compound	space group	case	method	result
CeRuAsO(101) surface	P4/nmm	7.2 Å film	PBEsol+SOC	density of states within about 0.2 eV of the Fermi energy 1.759 states/eV per atom; largest local spin magnetic moment μ_spin 0.427 μB; magnitude of the largest atomic orbital magnetic moment 0.661 μB
Mg4AgGa5	P4/mmm	(101) surface, 8.9 Å film	r2SCAN+SOC	density of states within about 0.2 eV of the Fermi energy 0.411 states/eV per atom
Y6Ga2Al	P-62m	(10-10) surface, 20.2 Å film	BEEF-vdW	density of states within about 0.2 eV of the Fermi energy 1.415 states/eV per atom
IrPdSi2	P21/m	-	HSE06	density of states within about 0.2 eV of the Fermi energy 0.141 states/eV per atom
Sr	Im-3m	-	WC	density of states within about 0.2 eV of the Fermi energy 0.840 states/eV per atom; average vF 3.486 10⁵ m/s
Ca4S3	R-3m	-	LDA	density of states within about 0.2 eV of the Fermi energy 0.247 states/eV per atom
Rh3Sn4	R-3m	-	vdW-DF-C09	density of states within about 0.2 eV of the Fermi energy 0.446 states/eV per atom
PdSn4	P4/nbm	-	HISS	density of states within about 0.2 eV of the Fermi energy 0.391 states/eV per atom
Pd5Zn(10-10) surface	P-62m	16.3 Å film	HSE06	density of states within about 0.2 eV of the Fermi energy 0.857 states/eV per atom
Ba5AgZn4	P4/mmm	-	PBEsol	density of states within about 0.2 eV of the Fermi energy 0.843 states/eV per atom
TaCoAl2	P4/mmm	(110) surface, 10.0 Å film	HSE06	density of states within about 0.2 eV of the Fermi energy 0.345 states/eV per atom; spin polarisation near the Fermi level -7.77 %; largest local spin magnetic moment μ_spin 1.666 μB
CoSn(10-10) surface	P63/mmc	10.0 Å film	HSE06	density of states within about 0.2 eV of the Fermi energy 0.483 states/eV per atom